Computed values

Task: estimate the r2SCAN result for KAgTe in P63/mmc.
Answer: volume 32 Å³ per atom

Q: What does RPBE give for Rh<sub>3</sub>Sm<sub>2</sub>Ge (0001) in R-3m, No. 166?
A: The adsorption energy of whole N2 in RPBE is -0.56 eV.

Q: What does derived from a search for surface states (r²SCAN+rVV10) give for ordered In<sub>0.25</sub>Ga<sub>0.75</sub>N in Pmn2<sub>1</sub>, No. 31 (remark: may differ on a face or cut of like energy)?
A: The share of the crystal's semilocal gap that the face keeps is 83 %.

Task: estimate the r²SCAN+rVV10 result for a neutral missing Se atom in CuGd<sub>2</sub>TlSe<sub>4</sub> in Cmcm, No. 63.
Answer: change of the net moment by a vacancy 0.00 μB

Q: What does r2SCAN give for the (110) surface of GdYAl4 in F-43m?
A: The surface energy is 1.4 J/m².

Task: estimate the r²SCAN+U result for V<sub>4</sub>CaO<sub>6</sub> (051) in P2<sub>1</sub>/m, No. 11 (remark: with the H2O and NH3 split).
Answer: adsorption energy of H2O on a metal or metalloid ion less that of NH3 -0.96 eV

Q: What does r²SCAN+rVV10 give for SnK<sub>2</sub>Se<sub>2</sub> in P2<sub>1</sub>/c, No. 14?
A: The bulk modulus is 16 GPa.

Q: What does rev-vdW-DF2 give for Ga<sub>2</sub>As<sub>2</sub>Te<sub>5</sub> in P-3m1, No. 164?
A: The density is 6.29 g/cm³, the energy above competing phases is 81 meV/atom and the states at Fermi level is 0.50 per eV per atom.

Task: estimate the TASK result for AgCu2PS4 in Pmn21.
Answer: computed excess of the least direct gap over the band gap in TASK 0.16 eV

Task: estimate the HSE06 without dispersion (on r²SCAN+rVV10's structures) result for SnMnI<sub>4</sub> in C2/m, No. 12 (scheme: MBD-FI, parts: layers).
Answer: exfoliation energy in HSE06 without a dispersion term -1.1 meV/Å²

Q: What does r2SCAN give for Re<sub>2</sub>Hf (10-12) in P6<sub>3</sub>/mmc, No. 194?
A: The work function is 4.2 eV.

Q: What does vdW-DF3-opt2 give for La<sub>2</sub>SbI<sub>2</sub> in P-3m1, No. 164?
A: The net magnetic moment is 0.0 μB per atom.

Task: estimate the r2SCAN result for Sc<sub>2</sub>TeO<sub>6</sub> in P321, No. 150.
Answer: density 4.88 g/cm³, energy above competing phases -77 meV/atom and cohesive energy 5.74 eV/atom

Task: estimate the r²SCAN+rVV10 result for InCdLiSe<sub>3</sub> in Cm, No. 8.
Answer: shear modulus 14 GPa and Young's modulus 38 GPa

Q: What does r2SCAN give for HfSnO4 in Cmmm?
A: The elongation of the equilibrium shape is 1.19, the flatness of the equilibrium shape is 1.13, the share of the equilibrium shape on its main form of face is 37 %, the mean surface energy of the equilibrium shape is 1.49 J/m², the formation energy of a 5 nm particle is -2.660 eV per atom and the sphericity of the equilibrium shape is 0.927.

Q: What does r2SCAN give for CaRh in Cmcm?
A: The bulk modulus is 71 GPa.

Q: What does r²SCAN+rVV10 give for Cs<sub>3</sub>GeTe<sub>3</sub> in C2/c, No. 15?
A: The shear modulus is 8 GPa and the Young's modulus is 21 GPa.

Task: estimate the r2SCAN result for ordered Ba<sub>0.2</sub>Sr<sub>0.8</sub>O in C2/m, No. 12.
Answer: energy of a vacancy of O in a face 5.69 eV

Q: What does r2SCAN give for interstitial C in MgRu2O6 in P42/mnm?
A: The volume that one added C atom takes up is 7.1 Å³ and the change of the cell's net moment with one C atom added is 0.87 μB.

Q: What does r2SCAN give for GdAsO<sub>4</sub> in I4<sub>1</sub>/a, No. 88?
A: The volume is 12 Å³ per atom.

Q: What does derived from a search for surface states (r²SCAN+rVV10) give for MgIn2Te4 in I-4 (remark: may differ on a face or cut of like energy)?
A: The share of the crystal's semilocal gap that the face keeps is 70 %.

Q: What does r2SCAN give for Cs<sub>2</sub>GeTe<sub>3</sub>O<sub>12</sub> (11-20) in R-3m, No. 166 (remark: may be polar)?
A: The surface energy is 1.2 J/m².

Task: estimate the r²SCAN+rVV10 result for VLaGe<sub>3</sub> (11-20) in P6<sub>3</sub>/mmc, No. 194.
Answer: surface energy 1.5 J/m²

Q: What does the study of doping limits (r²SCAN, against HSE06's band edges) give for In<sub>5</sub>CuS<sub>8</sub> in P-42m, No. 111?
A: The p-type doping limit above the valence-band top is 0.89 eV and the n-type doping limit below the conduction-band bottom is -0.14 eV.

Task: estimate the HSE06 result for thoreaulite (Ta<sub>2</sub>SnO<sub>6</sub>).
Answer: complexity factor of the electrons in HSE06 6.2, electron mass in HSE06, in the lightest direction 1.57 mₑ, electron mass in HSE06, in the heaviest direction 4.77 mₑ, least vertical distance from the electrons' band to the next, near its edge, in HSE06 0.15 eV, assured complexity factor of the electrons in HSE06 5.9 and assured density-of-states mass of the electrons in HSE06 6.75 mₑ

Task: estimate the HSE06 result for hexagonal InGaO3 in P63/mmc.
Answer: computed band gap 3.3 eV
Measurements on InGaO3 (β-Ga2O3 type, C2/m) find a band gap of 3.3 eV (approximate).

Task: estimate the HSE06 result for WHf<sub>5</sub>Ba<sub>24</sub>O<sub>36</sub> in P-3, No. 147.
Answer: computed band gap 1.4 eV

Q: What does r2SCAN give for a Cl interstitial in AlFe<sub>3</sub>Si<sub>2</sub> in P4/mmm, No. 123?
A: The binding energy of one added Cl atom is -6.45 eV, the volume that one added Cl atom takes up is 21.1 Å³ and the change of the cell's net moment with one Cl atom added is 0.00 μB.

Q: What does an optimally tuned hybrid (PBE-based, with a spin-orbit correction) give for zircon-type HfSiO<sub>4</sub>?
A: The computed excess of the least direct gap over the band gap, by the optimally tuned hybrid is 0.41 eV.

Q: What does HSE06 give for Mg4Se3S in R3m?
A: The computed least direct gap is 3.69 eV.

Task: estimate the r2SCAN result for a (211)-oriented surface of michenerite (PdBiTe).
Answer: surface energy 0.6 J/m²

Task: estimate the r²SCAN, quasi-harmonic to first order result for K<sub>2</sub>EuWO<sub>8</sub>P in Ibca, No. 73.
Answer: mean linear thermal expansion at 300 K by r2SCAN 11.8 10⁻⁶/K, mean linear thermal expansion from 300 to 1000 K by r2SCAN 13.0 10⁻⁶/K, mean Grüneisen parameter at 300 K by r2SCAN 0.96 and thermal pressure coefficient at 300 K by r2SCAN 1.80 MPa/K